Calculated properties

ZrNb2 in No. 139
functional: DFT-PBE
average volume per atom: 19.9 Å³/atom

ErZnPb in No. 216, under biaxial strain of -3% in the (001) plane
functional: DFT-PBEsol
remark: not the ground state
average volume per atom: 23.5 Å³/atom

CsYCd8 in No. 12
functional: DFT-PBE
D(E) averaged from about 0.2 eV below to about 0.2 eV above EF: 0.479 states/eV per atom

β-SiC
functional: DFT (LDA)
density ρ: 3.268 g/cm^3
average nearest-neighbor distance: 1.877 Å
cell parameter a: 4.335 Å
minimum distance from Si to any other atom: 1.877 Å
experiment: density = 3.2 g/cm³ (cubic, 298 K), a = 4.349 Å (β (cubic))